Computed values

GaIr2Ta (#139); PET-MAD-S 1.6 (machine-learned potential); volume: 15.2 Å³ per atom